Crystal, Space group, Case, Theory, Remark, Result
YAl3N4, #8, "molybdenum-on-yttrium substitution, alloy with an ordered atomic arrangement", DD-RSH-CAM, -, emission width at 300 K (hole capture at charge +1) 0.61 eV
4H-SiC, #186, "iron interstitial, ground-state configuration along the migration path", DFT-r2SCAN, a rival form or path lies close; not checked against measurements, "relaxation volume (charge +2, Fermi level at the valence band top) 5.5 Å³; relaxation volume (charge +2, Fermi level at the conduction band bottom) 6.2 Å³"
amorphous InGaZnO4, -, "O atom (of a hydroxyl; neighbours Zn at 2.04 Å (which has 5 O), Ga at 2.17 Å (6 O), In at 2.32 Å (6 O); H at 0.986 Å; 0.99 Å from the defect) at interstitial H (charge +1; as a hydroxyl; nearest metals Zn at 2.2 Å, In at 2.6 Å, Ga at 2.7 Å, In at 2.8 Å and Ga at 2.9 Å)", DFT-r2SCAN, such values missed their lab check; a learned potential made the glass, quadrupole coupling C_Q of ¹⁷O -4.89 MHz; field-gradient asymmetry η 0.53
Hf5CuPb3, P63/mcm, r2SCAN structure, r²SCAN + SOC + Boltzmann transport with a constant mean free path, not checked against measurements, "transverse orbital magnetoresistance Δρ/ρ (averaged over three axes, with field times mean free path at 100 T nm) 3.3 %; transverse orbital magnetoresistance Δρ/ρ (averaged over three axes, with field times mean free path at 1000 T nm) 65 %; longitudinal orbital magnetoresistance Δρ/ρ (averaged over three axes, with field times mean free path at 100 T nm) 1.6 %; longitudinal orbital magnetoresistance Δρ/ρ (averaged over three axes, with field times mean free path at 1000 T nm) 23 %"
gas-phase reaction Zr(NEt2)4 → ZrH(NEt2)3 + EtN=CHMe, -, -, r²SCAN-D4//PBE0-D3(BJ), not checked against measurements, reaction enthalpy at 298 K 162.9 kJ/mol
iron–mercury neutral-atom pair in isolation, -, "lowest-energy state found, ratio of the interatomic potential to the unscreened nuclear repulsion", scalar-relativistic r²SCAN, not checked against measurements, screening function (0.35 Å apart) 0.0873; screening function (0.4 Å apart) 0.0678; screening function (0.45 Å apart) 0.0537; screening function (0.5 Å apart) 0.0432; screening function (0.6 Å apart) 0.0279; screening function (0.7 Å apart) 0.0180
wurtzite GaN with B on 8.33% of the cation sites, -, "(0001) film at -2% biaxial strain, one quasi-random Ga44B4N48 cell, uniform polarization reversal through the layered hexagonal structure", DFT (LDA), not checked against measurements, "switching barrier 569.5 meV per formula unit; energy of the reversed state relative to the start, with the dopants left in place -0.1 meV per formula unit"
rutile-phase TiO2 doped substitutionally with 1 Lu in place of Ti and interstitially with 1 H per 8 formula units, -, "most stable ordering identified (P1), optimized at zero stress, undistorted rutile axes labeled so that a ≤ b", r²SCAN+rVV10, not checked against measurements; undoped rutile TiO2 comes out much too soft; includes local shifts around the defects, mean polar displacement of Ti along a 0.069 Å; mean polar displacement of Ti along b 0.033 Å; mean polar displacement of Ti along c 0.008 Å; ionic polarization from formal charges 13.5 μC/cm²
amorphous In-Ga-Zn-O (In:Ga:Zn = 1:3:2), -, nearest metal to an H on metal at interstitial H (charge -1), LAK on r²SCAN geometries, such values missed their lab check; a learned potential made the glass; some sites include a lasting rearrangement of the glass; most sites probably have a lower form, size of the quadrupole coupling C_Q of ⁷¹Ga (mean over 6 sites where that is Ga) 23.1 MHz; size of the quadrupole coupling C_Q of ⁷¹Ga (lowest of 6 sites where that is Ga) 15.4 MHz; size of the quadrupole coupling C_Q of ⁷¹Ga (highest of 6 sites where that is Ga) 40.1 MHz; scatter (1σ) of the size of the quadrupole coupling C_Q of ⁷¹Ga (over 6 sites where that is Ga) 9.2 MHz; size of the quadrupole coupling C_Q of ⁷¹Ga (mean over the 3 sites where it's bonded to 3 O and 1 H) 19.2 MHz; size of the quadrupole coupling C_Q of ⁷¹Ga (mean over the 3 sites where it's bonded to 4 O and 1 H) 27.0 MHz
zircon-type HfSiO4, -, "hafnium vacancy, net magnetization 0 μB (q = 0), 1 μB (q = -1)", DFT-HSE06, "a lower electronic state was found; one charge is never the lowest (negative U); the carrier changes its orbital on the way; one vibration describes it poorly; such barriers missed their lab check, and real ones can be far lower", Marcus capture barrier (electron capture at charge 0) 0.17 eV; classical capture barrier from the configuration-coordinate curves (hole capture at charge -1) 0.38 eV; Marcus capture barrier (hole capture at charge -1) 0.20 eV
amorphous GaZnO_x (Ga/Zn = 2/1), -, "H atom (neighbours Ga at 1.60 Å (which has 3 O), Zn at 1.80 Å (3 O); nearest O at 2.75 and 2.75 Å) at interstitial H (charge -1; as H on metal; nearest metals Ga at 1.6 Å, Zn at 1.8 Å, Ga at 2.9 Å, Ga at 3.2 Å and Zn at 3.2 Å)", HSE06 on r²SCAN geometries, "such values missed their lab check, which had only other elements; a learned potential made the glass; usually not the lowest form at this charge; includes a lasting rearrangement of the glass", quadrupole coupling C_Q of ²H 0.066 MHz; field-gradient asymmetry η 0.50
hydrolysis of the Si–H bond of the silicon cluster model Si(SiH3)2F-H in water, -, "associative pathway in pure water, 3 extra explicit H2O", r²SCAN-D4/SMD//B3LYP-D4, this method missed its lab check; the change with temperature is unreliable, "log10 of the Eyring rate per bond in s⁻¹ (80 °C, in pure water) 3.0; log10 of the Eyring rate per bond in s⁻¹ (160 °C, in pure water) 3.3"
amorphous In-Ga-Zn oxide (In:Ga:Zn = 2:1:2), -, "Zn atom (bonded to 4 O; 3.54 Å from the defect) at an O vacancy holding one H (charge +1; as H on metal; the missing O was bonded to 3 In; nearest metals In at 2.1 Å, In at 2.1 Å, In at 2.6 Å, In at 3.3 Å and Zn at 3.5 Å)", LAK on r²SCAN geometries, such values missed their lab check; a learned potential made the glass, quadrupole coupling C_Q of ⁶⁷Zn 16.3 MHz
pristine ruthenium (0001) substrate, -, "surface Ru atom (bonded to 9 Ru, and to 2 N of the adsorbate; level with the adsorbate-free surface's top heavy atom) beside intact adsorbed N2O, at a coverage of 0.99/nm²", r²SCAN+rVV10, "at best metastable, as a reacted form is lower", shortest bond length Ru-Ru 2.56 Å; longest bond length Ru-Ru 2.87 Å; shortest bond length Ru-N (to the adsorbate) 2.09 Å; longest bond length Ru-N (to the adsorbate) 2.13 Å
InGaZnO4 (R3m) with Lu on 25% of the Zn sites (3.1×10²¹ cm⁻³), -, "crystal with Ga and Zn in separate layers, periodic array of neutral dopants, at the undoped r2SCAN lattice, no spin-orbit coupling", HSE06 on r²SCAN geometries, not checked against measurements, shift of the conduction band edge on doping (aligned at the host's cores) -0.294 eV; spectral weight kept by the conduction band edge 98 %; share of the conduction band edge on Lu 3.1 %
"slab model of the tetragonal ZrO2 (101) surface (P42/nmc, free-standing, 3 cation layers)", -, "reference cell for hkl: 3.6 × 3.6 × 5.2 Å, adsorbate loading per face: 4 H2O per 45 Å²", PBEsol on r²SCAN+rVV10 geometries, not checked against measurements; sensitive to the arrangement of H, magnitude of the difference between its faces' vacuum levels 0.01 eV
amorphous In-Ga-Zn-O (In:Ga:Zn = 3:1:2), -, "O atom (bonded to 1 In and 2 Ga; 3.29 Å from the defect) at interstitial H (charge -1; as H on metal; nearest metals In at 1.8 Å, In at 2.1 Å, Zn at 2.6 Å, Ga at 3.1 Å and In at 3.2 Å)", DFT-r2SCAN, such values missed their lab check; a learned potential made the glass; usually not the lowest form at this charge, quadrupole coupling C_Q of ¹⁷O 5.50 MHz; field-gradient asymmetry η 0.31
β-Si3N4(0001) surface with 6.0 OH and 6.0 NH groups per nm², -, "surface N atom (bonded to H and 2 Si; accepting an H bond from O, donating an H bond to O; 1.4 Å below the surface's top heavy atom; one of 9 alike)", r²SCAN on r²SCAN+rVV10 geometries, "the surface is metastable, as it has a lower form", "Bader charge of N (ground state) -1.98 e; Bader charge of N (with the core hole, counting its charge) -1.58 e"
bare Pt(111), -, "C atom (in C9H9O3Ru; bonded to O and Ru) of the adsorbed product of the step Ru(dmbd)(CO)3 → C9H9O3Ru* + H* (Ru(dmbd)(CO)3 dissociates at a C-H bond of one of the diene's methyls; dmbd = 2,3-dimethylbutadiene), coverage 0.94 per nm²", RPBE ΔSCF on r²SCAN+rVV10 geometries, "its lab check passed, but had no case like this; the program warned about the relaxation's electronic state; the product may have lower forms", "core-level C 1s binding energy (from the Fermi level, calibrated to one measured line) 286.19 eV"
gaseous RuF2(CO)2, -, name: dicarbonyldifluororuthenium, PBE0-D3(BJ)//ωB97X-D3(BJ), a ground state's spin is unsure, electronic energy of the triplet relative to the singlet 0.37 eV
Ba, #63, "r²SCAN geometry, a < c < b setting", DFT-HSE06, the structure isn't fully relaxed; the lattice has imaginary phonons at 295 K in one or more functionals, mean Fermi velocity 3.32 ×10⁵ m/s
a-SiO2 (4.1 OH/nm²), -, "reaction [C2H2N3]* + Hf(NMe2)4 → NMe2* + [C2H2N3]Hf(NMe2)3 (Hf(NMe2)4 = tetrakis(dimethylamido)hafnium) at a full inhibitor layer of 1,2,4-triazole (bound by triazole + OH* → C2H2N3* + H2O; 3.4 per nm²), surface cell area 1.45 nm², p = 10 Pa", transition-state theory on rev-vdW-DF2//r²SCAN+rVV10, "not checked against measurements; from a constrained structure, not a true saddle; one patch of a glass that a learned potential made; the slab has a lower form; with estimated vibrations", Arrhenius activation energy of the reaction from the adsorbed state (250 °C) 0.86 eV; log10 of the rate constant of the reaction from the adsorbed state in s⁻¹ (250 °C) 4.9; log10 of the reverse rate constant in s⁻¹ (250 °C) -2.0; log10 of the reaction probability per collision (250 °C) -9.3
Si2Cl6/(2×2)-O/Ir(111) with a quarter monolayer of fcc-site O, -, "coverage 0.98 per nm², reacted: split into SiCl2 (on Ir and O), SiOCl3 (with O from the surface, on Ir) and Cl (on Ir), 1 Si-Si and 1 Si-Cl bonds opened", rev-vdW-DF2, not checked against measurements; other products may be lower, reactive adsorption energy from the gas (negative if exothermic) -4.34 eV
Be-doped rock-salt MgO (2 Be replacing Mg in 16 formula units), -, "one quasi-random cell, (001) film clamped to the lattice of NbN, space group P1, pseudocubic axes a ≤ b, single domain at 0 K and fixed strain", r²SCAN+rVV10 with PBEsol's Born charges and ε∞, "not checked against measurements; r2SCAN+rVV10 misses the rise in permittivity seen in real (Be,Mg)O films", "permittivity between fields of ±1 MV/cm (normal to the film) 7.29; polarization induced by 1 MV/cm (normal to the film, in the stiffer sense) 0.55 μC/cm²; energy density stored at 1 MV/cm (normal to the film, in the stiffer sense) 0.27 J/cm³"